DFT results

1. In3BN3P [#156], under biaxial strain of +1% in the (11-20) plane: r2SCAN meta-GGA strain energy 2.565 meV atom⁻¹, mean biaxial stress (tension positive) 2.800 GPa
2. GaNbO4 [#12], under biaxial strain of -0.75% in the (001) plane: DFT (PBEsol) strain energy 1.515 meV atom⁻¹, mean biaxial stress (tension positive) -2.598 GPa
3. Au2Ga2Te3Se [#5], under biaxial strain of -2.4% in the (001) plane: r2SCAN+D3(BJ) strain energy 7.721 meV atom⁻¹, mean biaxial stress (tension positive) -1.858 GPa
4. ordered In0.8Ga0.2Sb [#44], under biaxial strain of +1.2% in the (001) plane: DFT-LDA strain energy 1.821 meV atom⁻¹, mean biaxial stress (tension positive) 0.758 GPa
5. Ga2AlP2As [#119], under biaxial strain of -0.75% in the (001) plane: DFT (PBEsol) strain energy 1.084 meV atom⁻¹, mean biaxial stress (tension positive) -0.978 GPa
6. SrAg2PbS4 [#121], -1.5% [100] uniaxial strain: PET-MAD-S 1.6 (machine-learned potential) strain energy 1.474 meV atom⁻¹, stress along the uniaxial loading direction (positive for tension) -1.311 GPa
7. CdHgSeTe [Pm], +1.6% uniaxial strain along [001], other dimensions held: DFT (PBEsol) strain energy 1.664 meV atom⁻¹, stress along the uniaxial loading direction (positive for tension) 1.074 GPa
8. AgSc2AsSe2 [I-4m2], +2% uniaxial strain along [100]: optB88-vdW strain energy 0.801 meV atom⁻¹, stress along the uniaxial loading direction (positive for tension) 0.467 GPa
9. CdHOBr [P63mc], +4.5% biaxial strain in the (0001) plane, other dimensions held: SevenNet-0+D3(BJ) (machine-learned potential) strain energy 21.49 meV atom⁻¹, mean biaxial stress (tension positive) 4.230 GPa
10. Zr2MoAu [#225], under biaxial strain of +1% in the (001) plane: EAM (force field) strain energy 0.239 meV atom⁻¹, mean biaxial stress (tension positive) 0.224 GPa
11. TaMo6 [R-3m], +2% biaxial strain in the (0001) plane, other dimensions held: MACE-MPA-0 (machine-learned potential) strain energy 24.98 meV atom⁻¹, mean biaxial stress (tension positive) 11.81 GPa
12. Cd3Se2Te [P3m1], +3% biaxial strain in the (0001) plane: r2SCAN meta-GGA strain energy 12.90 meV atom⁻¹, mean biaxial stress (tension positive) 2.163 GPa
13. two-layer pseudowollastonite (CaSiO3), +2% (001) biaxial strain, out-of-plane dimension fixed: MACE-MPA-0 (machine-learned potential) strain energy 5.141 meV atom⁻¹, mean biaxial stress (tension positive) 2.859 GPa
14. ordered Si0.5Ge0.125Sn0.375 [#3], uniaxially strained by +2.4% along [001], zero transverse strain: HSE06 hybrid DFT strain energy 5.106 meV atom⁻¹, stress along the uniaxial loading direction (positive for tension) 2.650 GPa
15. TeS2 [C2], +4.5% shear strain between [001] and [010]: r2SCAN+D3(BJ) (remark: doubtful: it relaxed to a cell whose proportions differ from the given one's by over 8%) strain energy 3.937 meV atom⁻¹, τ_shear 1.026 GPa
16. PbSe2 [I4/mcm], +1.5% uniaxial strain along [100], other dimensions held: r2SCAN meta-GGA strain energy 1.291 meV atom⁻¹, stress along the uniaxial loading direction (positive for tension) 1.000 GPa
17. L12 Pd3Sn, under biaxial strain of -0.75% in the (111) plane: PET-OMAD-S (machine-learned potential) strain energy 1.629 meV atom⁻¹, mean biaxial stress (tension positive) -2.240 GPa
18. BeCu2SnTe4 [I-4], -2.4% uniaxial strain along [100], other dimensions held: DFT (PBEsol) strain energy 3.827 meV atom⁻¹, stress along the uniaxial loading direction (positive for tension) -1.960 GPa
19. half-Heusler TiPtGe, -1% [001] uniaxial strain: DFT-LDA strain energy 0.642 meV atom⁻¹, stress along the uniaxial loading direction (positive for tension) -1.199 GPa
20. HfPd6Zn [#123], +1.5% (001) biaxial strain, out-of-plane dimension fixed: SevenNet-0 (machine-learned potential) strain energy 7.543 meV atom⁻¹, mean biaxial stress (tension positive) 4.927 GPa
21. ordered MgS0.5Se0.5 [#122], under biaxial strain of -3% in the (001) plane: r2SCAN meta-GGA strain energy 7.821 meV atom⁻¹, mean biaxial stress (tension positive) -1.769 GPa
22. B-type Sc2O3 [C2/m], +1.5% uniaxial strain along [001], other dimensions held: r2SCAN+rVV10 strain energy 2.880 meV atom⁻¹, stress along the uniaxial loading direction (positive for tension) 5.503 GPa
23. Pb4SnTe5 [#166], under biaxial strain of -1% in the (0001) plane: DFT (PBEsol) strain energy 1.323 meV atom⁻¹, mean biaxial stress (tension positive) -0.650 GPa
24. In3Al2P3Sb2 [#160], shear strain of +0.75% between the [11-20] and [0001] directions: r2SCAN meta-GGA strain energy 0.129 meV atom⁻¹, τ_shear 0.205 GPa
25. KF [Fm-3m], -1.6% biaxial strain in the (111) plane: r2SCAN meta-GGA strain energy 2.007 meV atom⁻¹, mean biaxial stress (tension positive) -0.844 GPa
26. cubic GaN, +1.5% [111] uniaxial strain: GFN1-xTB (tight binding) strain energy 1.514 meV atom⁻¹, stress along the uniaxial loading direction (positive for tension) 2.478 GPa
27. Cd4SSeTe2 [#160], under biaxial strain of -1% in the (0001) plane: r2SCAN meta-GGA strain energy 1.540 meV atom⁻¹, mean biaxial stress (tension positive) -0.802 GPa
28. TaMo3 [#71], shear strain of +3% between the [010] and [001] directions: MACE-MPA-0 (machine-learned potential) strain energy 7.716 meV atom⁻¹, τ_shear 5.015 GPa
29. 4H-SiC [#186], under biaxial strain of +0.5% in the (10-10) plane: DFT (PBEsol) strain energy 0.662 meV atom⁻¹, mean biaxial stress (tension positive) 2.701 GPa
30. MgZnSSe [#160], under biaxial strain of -1.5% in the (10-10) plane: DFT (PBEsol) strain energy 3.106 meV atom⁻¹, mean biaxial stress (tension positive) -1.483 GPa
31. Li2CdSnS4 [#121], under biaxial strain of +3% in the (001) plane: r2SCAN meta-GGA strain energy 6.629 meV atom⁻¹, mean biaxial stress (tension positive) 1.511 GPa
32. HfPt3S8 [#164], +3% (0001) biaxial strain, out-of-plane dimension fixed: optB88-vdW strain energy 23.88 meV atom⁻¹, mean biaxial stress (tension positive) 6.050 GPa